bare Ru(0001), surface Ru atom (bonded to 9 Ru, and to Ga of the adsorbate; level with the adsorbate-free surface's top heavy atom; one of 3 alike) beside the adsorbed product of the step GaMe3 → GaMe2* + Me*, coverage 0.99 per nm²; r²SCAN on r²SCAN+rVV10 geometries (remark: the product may have lower forms); net Bader charge of the ruthenium atom in the ground state: -0.10 e; Ru Bader charge (core-hole state, incl. hole charge): -0.36 e; initial-state ΔBE(Ru 3d5/2) range across like atoms (max − min): 0.06 eV